wurtzite LiBr (space group P63mc, No. 186), neutral native Br interstitial, 36-atom cell | r²SCAN+rVV10 | M_tot per cell: 1 μB | max. atomic spin moment m_s: 0.348 μB
Sn2SeO3 (space group R-3m), P substituting for Se, 1 in 4 | LAK | M_tot per cell: 1 μB | max. atomic spin moment m_s: 0.352 μB
Pb2MoWO8 (space group I-4), neutral H interstitial, 24-atom cell | PBE | M_tot per cell: 1 μB | max. atomic spin moment m_s: 0.741 μB
CdMnTi2O6 (space group Pc, No. 7), In replacing Cd, 1 in 4 | PBEsol (remark: not the ground state; doubtful: the moment doesn't fit the electron count, so bands are partly filled on this k-mesh) | M_tot per cell: 20.22 μB | max. atomic spin moment m_s: 3.987 μB
Ti3SiO8 (space group P-4m2), N substituting for O (next to 2 Ti), 1 in 16 | r²SCAN | M_tot per cell: 1 μB | max. atomic spin moment m_s: 0.603 μB
Mn2NiO3 (space group P-3m1, No. 164), neutral Mn vacancy defect, 48-atom cell | r²SCAN+rVV10 | M_tot per cell: 5 μB | max. atomic spin moment m_s: 4.112 μB
ScAl2Ga3As6 (space group P31m, No. 157), Ti replacing Al, 1 in 6 | PBE+D3(BJ)-ATM (remark: doubtful: the moment doesn't fit the electron count, so bands are partly filled on this k-mesh) | M_tot per cell: 0.750 μB | max. atomic spin moment m_s: 0.427 μB
Al2B12CN13 (space group P1, No. 1), far pair | LDA | M_tot per cell: 2 μB | max. atomic spin moment m_s: 0.486 μB